{"formula": "Bi2 O9 Re2", "sg": "I4/mmm", "xc": "r²SCAN", "D_calc [g/cm³]": 9.14, "signed distance to the hull of all other phases (positive above) [meV/atom]": 1, "atomisation energy per atom [eV atom⁻¹]": 5.09, "electronic density of states at the Fermi level N(E_F) [per eV per atom]": 0.16}
{"formula": "C2 N1 V6", "sg": "P-31m", "xc": "r²SCAN+rVV10", "D_calc [g/cm³]": 6.00, "atomisation energy per atom [eV atom⁻¹]": 6.30, "electronic density of states at the Fermi level N(E_F) [per eV per atom]": 0.552}
{"formula": "B2 C1 Ta3", "sg": "Cmmm", "xc": "r²SCAN", "D_calc [g/cm³]": 14.02, "signed distance to the hull of all other phases (positive above) [meV/atom]": 98, "atomisation energy per atom [eV atom⁻¹]": 8.03, "electronic density of states at the Fermi level N(E_F) [per eV per atom]": 0.47}
{"formula": "Be1 Ge2 Hf6", "sg": "P-62m", "xc": "r²SCAN", "D_calc [g/cm³]": 11.98, "signed distance to the hull of all other phases (positive above) [meV/atom]": 16, "atomisation energy per atom [eV atom⁻¹]": 6.02, "electronic density of states at the Fermi level N(E_F) [per eV per atom]": 0.84}
{"formula": "C9 K1", "sg": "P-62m", "xc": "r²SCAN", "D_calc [g/cm³]": 1.90, "signed distance to the hull of all other phases (positive above) [meV/atom]": 16, "atomisation energy per atom [eV atom⁻¹]": 6.97, "electronic density of states at the Fermi level N(E_F) [per eV per atom]": 0.25}
{"formula": "As1 Be1 Na1", "sg": "P63/mmc", "expt.": "density 3.16 g/cm³ (Ni2In type, directly measured density)", "xc": "r²SCAN", "D_calc [g/cm³]": 3.17, "atomisation energy per atom [eV atom⁻¹]": 3.12}
{"formula": "B4 zinc oxide", "expt.": "density 5.68 g/cm³ (zincite, from specific gravity), cohesive energy 3.78 eV per atom (printed per chemical bond, four bonds per atom pair)", "xc": "r²SCAN", "D_calc [g/cm³]": 5.72, "signed distance to the hull of all other phases (positive above) [meV/atom]": -971, "atomisation energy per atom [eV atom⁻¹]": 3.79}
{"formula": "F1 N3 Ta2", "sg": "P21", "xc": "r²SCAN", "D_calc [g/cm³]": 10.57, "signed distance to the hull of all other phases (positive above) [meV/atom]": 48, "atomisation energy per atom [eV atom⁻¹]": 6.86}
{"formula": "In2 O1 Th6", "sg": "Fm-3m", "xc": "r²SCAN", "D_calc [g/cm³]": 10.85, "signed distance to the hull of all other phases (positive above) [meV/atom]": 202, "atomisation energy per atom [eV atom⁻¹]": 5.50, "electronic density of states at the Fermi level N(E_F) [per eV per atom]": 1.36}
{"formula": "In1 Ni2 Ti1", "sg": "Fm-3m", "xc": "PBEsol", "D_calc [g/cm³]": 8.46, "signed distance to the hull of all other phases (positive above) [meV/atom]": 24, "electronic density of states at the Fermi level N(E_F) [per eV per atom]": 0.91}
{"formula": "C1 Hf1 Ta1", "sg": "P3m1", "xc": "r²SCAN", "D_calc [g/cm³]": 13.79, "signed distance to the hull of all other phases (positive above) [meV/atom]": 78, "atomisation energy per atom [eV atom⁻¹]": 7.99, "electronic density of states at the Fermi level N(E_F) [per eV per atom]": 0.77}
{"formula": "Ga1 O1 Sc3", "sg": "Pm-3m", "xc": "r²SCAN", "D_calc [g/cm³]": 4.49, "signed distance to the hull of all other phases (positive above) [meV/atom]": -27, "atomisation energy per atom [eV atom⁻¹]": 5.19, "electronic density of states at the Fermi level N(E_F) [per eV per atom]": 0.58}